a free-standing (111) film of 6 cation layers cut from polar orthorhombic (Pca21) ZrO2 (polar axis c, with 1 × (OH⁻ added on the positive face and H⁺ added on the negative face), doped with 1 La for Zr and 1 interstitial H per 46 Å² cell, dopants in the outermost cation layer at the polarization's positive face) was studied in PBEsol on r2SCAN+rVV10 geometries (remark: the same calculation in r2SCAN+rVV10 missed its lab check), where its segregation energy from the film's middle (negative if favorable) equals -2.300 eV per La.